Computed values

slab model of the tetragonal HfO2 (101) surface (P42/nmc, free-standing, 6 cation layers), hkl for a 3.6 × 3.6 × 5.2 Å cell, bare, 2 × (Hf → Y) and 1 V_O per 45 Å² cell, dopants mid-slab | LDA on r2SCAN+rVV10 geometries (remark: not checked against measurements; the doped film is only metastable) | doping reaction energy (reactant: bixbyite Y2O3, by-product: monoclinic HfO2): -0.208 eV per Y | magnitude of the doping-induced change in the vacuum-level step: 0.37 eV
unsupported (100) nanosheet comprising 6 cationic layers of orthorhombic Pca21-Hf0.5Zr0.5O2, polar axis c, Hf and Zr in alternate planes, 1×2 cell, bare, doped with 2 Y for Hf and 1 O vacancy per 51 Å² cell, dopants in the middle layers | r2SCAN on r2SCAN+rVV10 geometries (remark: not checked against measurements; the doped film is only metastable) | doping reaction energy (reactant: bixbyite Y2O3, by-product: monoclinic HfO2): 0.624 eV per Y
slab model of the tetragonal ZrO2 (101) surface (P42/nmc, free-standing, 6 cation layers), indices referred to a 3.6 × 3.6 × 5.2 Å cell, clean surfaces, 2 Y substituting for Zr and 1 O vacancy per 45 Å² surface cell, dopants in the top cation layer | r2SCAN+rVV10 (remark: not checked against measurements) | doping reaction energy (reactant: bixbyite Y2O3, by-product: monoclinic ZrO2): -0.649 eV per Y | vacuum-level offset of the doped film minus that of the undoped film (dopant-side face relative to the opposite face): -0.49 eV